{"formula": "AsFrZn", "sg": "P6_3/mmc, #194", "case": "indium substituting for zinc (In_Zn), site fraction 1/8", "xc": "PBEsol", "calculated energy separation between the highest filled and lowest empty states [eV]": 0.000}
{"formula": "Ta2S", "case": "P substituting for S in a sheet, 1 in 8", "xc": "HSE06", "calculated energy separation between the highest filled and lowest empty states [eV]": 0.000}
{"formula": "VCdI4", "case": "neutral V vacancy in a sheet, 36-atom cell", "xc": "HSE06", "calculated energy separation between the highest filled and lowest empty states [eV]": 1.344, "net magnetic moment of the simulation cell (spin only) [Bohr magnetons]": 13, "maximum local spin moment [Bohr magnetons]": 2.679}
{"formula": "PTa", "sg": "I4_1md, #109", "case": "hafnium substituting for tantalum (Hf_Ta), site fraction 1/18", "xc": "N12", "calculated energy separation between the highest filled and lowest empty states [eV]": 0.000}
{"formula": "BaBr2HgO2Pb", "sg": "Cm, #8", "case": "copper substituting for mercury (Cu_Hg), site fraction 1/4", "xc": "HSE06", "calculated energy separation between the highest filled and lowest empty states [eV]": 2.131, "net magnetic moment of the simulation cell (spin only) [Bohr magnetons]": 1, "maximum local spin moment [Bohr magnetons]": 0.679}
{"formula": "alpha2-AlTi3", "case": "iron substituting for titanium (Fe_Ti), site fraction 1/18", "xc": "PBEsol", "remark": "doubtful: the moment doesn't fit the electron count, so bands are partly filled on this k-mesh", "calculated energy separation between the highest filled and lowest empty states [eV]": 0.000}
{"formula": "As6GaIn6P", "sg": "Imm2, #44", "case": "neutral gallium on the arsenic site (Ga_As) (site 4 of 6), 28-site supercell", "xc": "PBEsol", "calculated energy separation between the highest filled and lowest empty states [eV]": 0.000}
{"formula": "Cs2Al2P2O9", "sg": "P-1", "case": "neutral P vacancy, 45-atom cell", "xc": "HISS", "calculated energy separation between the highest filled and lowest empty states [eV]": 3.565, "net magnetic moment of the simulation cell (spin only) [Bohr magnetons]": 1, "maximum local spin moment [Bohr magnetons]": 0.732}
{"formula": "ordered W0.25Mo0.75S2", "sg": "P-6m2, #187", "case": "neutral molybdenum-site vacancy (V_Mo) (site 2 of 2), 48-site supercell", "xc": "r2SCAN+D3(BJ)", "calculated energy separation between the highest filled and lowest empty states [eV]": 0.000}
{"formula": "Mo2S3Se3Ti", "sg": "Cm, #8", "case": "bismuth substituting for sulfur (Bi_S) (next to 1 Mo and 2 Ti), site fraction 1/9", "xc": "LDA", "remark": "doubtful: a missing or small moment may come from starting with too little spin, or none", "calculated energy separation between the highest filled and lowest empty states [eV]": 0.000}
{"formula": "HfS7SeZr3", "sg": "P3m1, #156", "case": "scandium substituting for zirconium (Sc_Zr) (site 1 of 3), site fraction 1/9", "xc": "HSE06+D3(BJ)", "calculated energy separation between the highest filled and lowest empty states [eV]": 0.000}
{"formula": "B2O6PbRa", "sg": "R-3, #148", "case": "neutral native oxygen interstitial (O_i), 40-site supercell", "xc": "B3LYP", "calculated energy separation between the highest filled and lowest empty states [eV]": 1.973, "net magnetic moment of the simulation cell (spin only) [Bohr magnetons]": 2, "maximum local spin moment [Bohr magnetons]": 0.850}